First-principles data

Compound, Space group, System, Functional, Remark, net spin moment [μ_B/atom]
monoclinic HfZr₂VSe₈, C2/m, "2D sheet, 2 layers", PBE+D3(BJ), doubtful, 0.10
WRe, -, "(010)-oriented film, about 9 Å thick ({110} on the underlying cubic axes), with Mn for the outermost Re", GGA-PBE, -, 0.69
tetragonal CoAgCu, I4mm, "(1 1 0) surface, 9.2 Å film", LDA, -, 0.53
tetragonal CoRhAl₂, P4/mmm, "(1 1 0) surface, 6.2 Å film", optB88-vdW, -, 0.04
rhombohedral CoNiTi₂O₆, R3, -, r²SCAN, -, 0.31
orthorhombic TiCrO₄, Cmmm, "(1 0 0) surface, 9.6 Å film", optB88-vdW, -, 0.33
cubic Mn₃Si, Fm3̄m, -, r²SCAN, -, 0.75
monoclinic CrMnP₂S₆, C2, "2D sheet, 1 layer", rev-vdW-DF2, -, 0.70
Ru2Co5Ge2Si2, P3m1, -, GGA-PBEsol, -, 0.20
rhombohedral Ti₂FeCoO₆, R3, -, GGA-PBEsol, -, 0.70
orthorhombic CoCu, Pmmn, "(0 0 1) surface, 5.0 Å film", GGA-PBE, -, 0.77
NaSr3IrO6, R-3c, -, PW91, -, 0.18